Computed values

[TASK on r²SCAN geometries] bulk AlSb (F-43m) in which Te substitutes for 6.25% of the Sb (N_Te = 1.1×10²¹ cm⁻³), periodic array of neutral dopants, at the undoped r2SCAN+rVV10 lattice, no spin-orbit coupling (remark: the same calculation in HSE06 missed its lab check): theoretical change in the band gap (undoped host with as many electrons in jellium) = -0.072 eV
[r²SCAN+rVV10] HfO₂(-111) (monoclinic, clean surface), gain peak (mostly the antisymmetric C-H stretch of CH3 bonded to Si) in the infrared difference spectrum (after less before, reacting groups only, field normal to the surface, 20 cm-1 line width) of the step SiMe2(NMe2)2 → SiMe2(NMe2)* + NMe2*, 1.3 nm² cell (remark: such values missed their lab check in r2SCAN+rVV10; the product may have lower forms): harmonic wavenumber = 3101 cm-1
[r²SCAN + Landauer transport] Ni_Al at the Σ3 (112)[1-10] STGB in L1₂ Al₃Sc, 1.22 solute atoms per nm² (remark: this method missed its lab check on pure metals' clean boundaries; may not be converged): specific resistance added to the clean boundary's = 0.31 fΩ m², specific resistance = 2.09 fΩ m², mean electron reflection probability = 54.0 %, Landauer conductance per area = 0.2585 ×10¹⁵ S/m²
[binary-encounter-Bethe (BEB) theory on G0W0 levels//ωB97X-D3(BJ)] gaseous ZrCl4(NMe3), name: tetrachloro(trimethylamine)zirconium (remark: not checked against measurements): peak total electron-impact ionization cross section = 29.1 Å², electron energy at the peak of the ionization cross section = 71 eV
[DFT (r2SCAN)] amorphous In-Zn oxide (In:Zn = 1:1), O atom (bonded to 3 In and 1 Zn; 2.63 Å from the defect) at an O vacancy holding two H (charge 0; as two H on metals; the missing O was bonded to 2 In and 2 Zn; nearest metals Zn at 2.0 Å, In at 2.1 Å, Zn at 2.5 Å, In at 2.7 Å and In at 3.4 Å) (remark: not checked against measurements; a learned potential made the glass; the structure isn't a minimum in HSE06; with the core hole its sign may differ): initial-state O 1s binding-energy shift (relative to its element's mean in the defect-free film) = 0.35 eV, initial-state O 1s binding-energy shift (relative to the same atom without the defect) = 0.17 eV
[r²SCAN+rVV10] antipolar orthorhombic (Pbca) Hf₀.₅Zr₀.₅O₂ doped with 12.5 cat.% Ga, charge-compensated by oxygen vacancies on 3.12% of the O sites, clamped to the polar phase's (111) plane at 0% biaxial strain, in its own lowest orientation, one quasi-random Hf14Zr14Ga4O62 cell (remark: not checked against measurements): shortest edge of the pseudocubic cell = 5.000 Å, middle edge of the pseudocubic cell = 5.053 Å, longest edge of the pseudocubic cell = 5.228 Å
[HSE06 (relaxed in HSE06)] low-density amorphous InGaZnO₄ (mass density 5.53 g/cm³) containing an O_i defect, at a site where it rests at charge 0 as a peroxide ion, with O bonded to Ga at 1.94 Å, In at 2.19 Å, and O bonded to Ga at 2.02 Å, In at 2.14 Å (remark: a learned potential made the glass; not checked against measurements, and a related check on crystals missed; one site in one model): transition level below conduction band (0/-1) = 0.72 eV, transition level below conduction band (-1/-2) = 1.55 eV, transition level above valence band (0/-2) = 1.35 eV, transition level above valence band (0/-1) = 1.76 eV, transition level above valence band (-1/-2) = 0.93 eV
[r²SCAN on HSE06 geometries] rutile SnO2 (P42/mnm), Co on Sn's site, charge 0, spin 1/2, about D2h symmetry, nucleus: Sn with 6 O at 2.06 to 2.09 Å, 3.68 Å from the atom with the most spin, mean of 4 alike (remark: the isotropic part lacks core polarization): isotropic ¹¹⁹Sn hyperfine coupling a = -22.4 MHz, axial ¹¹⁹Sn hyperfine coupling b (A∥ = a + 2b) = -0.55 MHz